DFT results

According to r²SCAN+rVV10, HBr adsorbed on W(110), with half a layer of O in threefold hollows (2×1) (coverage 0.88 per nm², intact) (remark: at best metastable, as a reacted form is lower in r2SCAN+rVV10) has a slab deformation energy of 0.04 eV, an energy cost of distorting the adsorbate from its free geometry to its adsorbed geometry of 0.00 eV, an interaction energy of adsorbate and substrate frozen in their adsorbed geometries of -0.43 eV, a non-local van der Waals contribution to the adsorption energy of -0.21 eV, a zero-point vibrational energy difference upon adsorption of 0.04 eV and a maximum harmonic frequency of the adsorbate of 2469 cm^-1.

According to r²SCAN+rVV10, OH on the chlorinated monoclinic HfO2(-111) slab, terminal Cl at 2.3 nm⁻² and bridging Cl at 6.9 nm⁻² (coverage 0.76 × 10¹⁴ cm⁻², molecular state) (remark: a bond of the surface opens) has a slab deformation energy of 4.85 eV, an energy cost of distorting the adsorbate from its free geometry to its adsorbed geometry of 0.01 eV, an interaction energy of adsorbate and substrate frozen in their adsorbed geometries of -6.89 eV, a non-local van der Waals contribution to the adsorption energy of -0.13 eV, a zero-point vibrational energy difference upon adsorption of 0.15 eV and a maximum harmonic frequency of the adsorbate of 3283 cm^-1.

According to r²SCAN+rVV10, AlF3 adsorbed on α-cristobalite SiO2(101) with 4.9 single silanols per nm² (coverage 0.61 per nm², intact) has a slab deformation energy of 0.34 eV, an energy cost of distorting the adsorbate from its free geometry to its adsorbed geometry of 0.44 eV, an interaction energy of adsorbate and substrate frozen in their adsorbed geometries of -2.75 eV, a non-local van der Waals contribution to the adsorption energy of -0.15 eV, a zero-point vibrational energy difference upon adsorption of 0.04 eV and a maximum harmonic frequency of the adsorbate of 902 cm^-1.

At the r²SCAN+rVV10 level, ZrCl4 over fluorinated β-Ga2O3(010) bearing F at 2.9 nm⁻² in terminal and 8.7 nm⁻² in bridging sites (coverage 0.73 × 10¹⁴ cm⁻², molecular state) (remark: the surface is metastable, as it has a lower form; a bond of the surface opens) shows a slab deformation energy of 3.23 eV, an energy cost of distorting the adsorbate from its free geometry to its adsorbed geometry of 3.57 eV, an interaction energy of adsorbate and substrate frozen in their adsorbed geometries of -9.15 eV, a non-local van der Waals contribution to the adsorption energy of -0.67 eV, a zero-point vibrational energy difference upon adsorption of 0.06 eV and a maximum harmonic frequency of the adsorbate of 406 cm^-1.

According to r²SCAN+rVV10, HI-adsorbed hydroxylated anatase TiO2 (001) surface, 4.7 terminal OH groups/nm² (coverage 0.78 × 10¹⁴ cm⁻², molecular state) (remark: the real surface's reconstruction is left out; at best metastable, as a reacted form is lower in r2SCAN+rVV10) has a slab deformation energy of 0.03 eV, an energy cost of distorting the adsorbate from its free geometry to its adsorbed geometry of 0.01 eV, an interaction energy of adsorbate and substrate frozen in their adsorbed geometries of -0.40 eV, a non-local van der Waals contribution to the adsorption energy of -0.13 eV, a zero-point vibrational energy difference upon adsorption of 0.04 eV and a maximum harmonic frequency of the adsorbate of 1987 cm^-1.

According to r²SCAN+rVV10, Cu(acac)2/hydroxylated α-Al2O3(0001), bridging OH density 15.3 nm⁻² (coverage 0.73 × 10¹⁴ cm⁻², molecular state) has a slab deformation energy of 0.14 eV, an energy cost of distorting the adsorbate from its free geometry to its adsorbed geometry of 0.18 eV, an interaction energy of adsorbate and substrate frozen in their adsorbed geometries of -2.24 eV and a non-local van der Waals contribution to the adsorption energy of -0.88 eV.

At the r²SCAN+rVV10 level, TiCl4* on rutile GeO2(110) fluorinated with 5.6 on-top and 5.6 bridging F per nm² (coverage 0.93 × 10¹⁴ cm⁻², molecular state) shows a slab deformation energy of 0.00 eV, an energy cost of distorting the adsorbate from its free geometry to its adsorbed geometry of 0.02 eV, an interaction energy of adsorbate and substrate frozen in their adsorbed geometries of -0.42 eV, a non-local van der Waals contribution to the adsorption energy of -0.30 eV, a zero-point vibrational energy difference upon adsorption of 0.01 eV and a maximum harmonic frequency of the adsorbate of 500 cm^-1.

At the r²SCAN+rVV10 level, InMe3 adsorbed on a free monolayer of WS2 (coverage 0.72 × 10¹⁴ cm⁻², molecular state) shows a slab deformation energy of 0.00 eV, an energy cost of distorting the adsorbate from its free geometry to its adsorbed geometry of 0.04 eV, an interaction energy of adsorbate and substrate frozen in their adsorbed geometries of -0.60 eV and a non-local van der Waals contribution to the adsorption energy of -0.37 eV.

According to r²SCAN+rVV10, tBuOH adsorbed on bare cubic TaN(100), distorted (coverage 0.65 per nm², intact) (remark: the thin slab distorts; the surface is metastable, as it has a lower form) has a slab deformation energy of 0.10 eV, an energy cost of distorting the adsorbate from its free geometry to its adsorbed geometry of 0.11 eV, an interaction energy of adsorbate and substrate frozen in their adsorbed geometries of -1.57 eV and a non-local van der Waals contribution to the adsorption energy of -0.44 eV.

According to r²SCAN+rVV10, SF6/MgO(100), clean surface (coverage 0.71 × 10¹⁴ cm⁻², molecular state) has a slab deformation energy of 0.00 eV, an energy cost of distorting the adsorbate from its free geometry to its adsorbed geometry of 0.00 eV, an interaction energy of adsorbate and substrate frozen in their adsorbed geometries of -0.28 eV and a non-local van der Waals contribution to the adsorption energy of -0.19 eV.

According to r²SCAN+rVV10, EtCOOH adsorbed on bare C54-TiSi2(001) (coverage 0.64 × 10¹⁴ cm⁻², molecular state) (remark: the thin slab distorts; the surface is metastable, as it has a lower form; a bond of the surface opens) has a slab deformation energy of 0.21 eV, an energy cost of distorting the adsorbate from its free geometry to its adsorbed geometry of 3.78 eV, an interaction energy of adsorbate and substrate frozen in their adsorbed geometries of -6.20 eV and a non-local van der Waals contribution to the adsorption energy of -0.40 eV.

At the r²SCAN+rVV10 level, NH3 adsorbed on bare Cu(110) (coverage 0.93 per nm², intact) shows a slab deformation energy of 0.04 eV, an energy cost of distorting the adsorbate from its free geometry to its adsorbed geometry of 0.00 eV, an interaction energy of adsorbate and substrate frozen in their adsorbed geometries of -1.06 eV, a non-local van der Waals contribution to the adsorption energy of -0.15 eV, a zero-point vibrational energy difference upon adsorption of 0.09 eV and a maximum harmonic frequency of the adsorbate of 3554 cm^-1.

According to r²SCAN+rVV10, pyridine adsorbed on Si(100)-(2×1), with one Cl on each dimer atom (coverage 0.85 per nm², intact) has a slab deformation energy of 0.00 eV, an energy cost of distorting the adsorbate from its free geometry to its adsorbed geometry of 0.00 eV, an interaction energy of adsorbate and substrate frozen in their adsorbed geometries of -0.30 eV and a non-local van der Waals contribution to the adsorption energy of -0.20 eV.

According to r²SCAN+rVV10, HfBr4 on TiN(111) with θ(O) = 1 ML in the next N lattice positions and θ(H) = 1/3 ML on top of the O (coverage 1.08 × 10¹⁴ cm⁻², molecular state) (remark: an idealized termination) has a slab deformation energy of 0.76 eV, an energy cost of distorting the adsorbate from its free geometry to its adsorbed geometry of 2.61 eV, an interaction energy of adsorbate and substrate frozen in their adsorbed geometries of -4.76 eV, a non-local van der Waals contribution to the adsorption energy of -0.67 eV, a zero-point vibrational energy difference upon adsorption of 0.02 eV and a maximum harmonic frequency of the adsorbate of 232 cm^-1.

According to r²SCAN+rVV10, SiHCl3 adsorbed on Mo(110), with half a layer of O in threefold hollows (2×1) (coverage 0.89 per nm², intact) (remark: at best metastable, as a reacted form is lower in r2SCAN+rVV10) has a slab deformation energy of 0.01 eV, an energy cost of distorting the adsorbate from its free geometry to its adsorbed geometry of 0.01 eV, an interaction energy of adsorbate and substrate frozen in their adsorbed geometries of -0.58 eV, a non-local van der Waals contribution to the adsorption energy of -0.39 eV, a zero-point vibrational energy difference upon adsorption of 0.01 eV and a maximum harmonic frequency of the adsorbate of 2332 cm^-1.

According to r²SCAN+rVV10, Mo(CO)6/β-Si3N4(0001) with 6.0 OH and 6.0 NH per nm² (coverage 0.67 × 10¹⁴ cm⁻², molecular state) (remark: the surface is metastable, as it has a lower form) has a slab deformation energy of 0.02 eV, an energy cost of distorting the adsorbate from its free geometry to its adsorbed geometry of 0.01 eV, an interaction energy of adsorbate and substrate frozen in their adsorbed geometries of -0.68 eV and a non-local van der Waals contribution to the adsorption energy of -0.38 eV.